Simulation summary

As₃Ga₃InSb (Pmm2, no. 25) / PET-OMat-S (machine-learned potential) / ΔEf: -0.23 eV atom⁻¹
BiTiO3 (R3m) / DFT-PBE (remark: doubtful: it includes the strain energy of another functional's geometry) / ΔEf: -1.96 eV atom⁻¹
HfMo₃N₄ (C2/m, no. 12) / DFT-PBEsol / ΔEf: -1.10 eV atom⁻¹
AgGaO₂ (R3m, no. 160) / MACE-MPA-0 (machine-learned potential) / ΔEf: -1.29 eV atom⁻¹
N₃NbTi₂ (Immm, no. 71) / vdW-DF-cx / ΔEf: -1.96 eV atom⁻¹
ordered Zr₀.₂₅Ti₀.₇₅O₂ (C222, no. 21) / DFT (LDA) (remark: doubtful: it includes the strain energy of another functional's geometry) / ΔEf: -3.46 eV atom⁻¹
CN₄Ti₅ (R-3m, no. 166) / PET-MAD-S 1.6 (machine-learned potential) / ΔEf: -1.82 eV atom⁻¹
BaMgO₆ReSr (F-43m, no. 216) / DFT-PBE / ΔEf: -2.43 eV atom⁻¹
MoTa (Pm-3m, no. 221) / PET-OMat-S (machine-learned potential) / ΔEf: -0.18 eV atom⁻¹
N₃PPt (Amm2, no. 38) / DFT-r2SCAN (remark: doubtful: it includes the strain energy of another functional's geometry) / ΔEf: 0.40 eV atom⁻¹
CdSnO2 (P4mm) / rev-vdW-DF2 / ΔEf: -1.12 eV atom⁻¹
GeO₈Zr₃ (Amm2, no. 38) / MACE-MPA-0 (machine-learned potential) / ΔEf: -2.96 eV atom⁻¹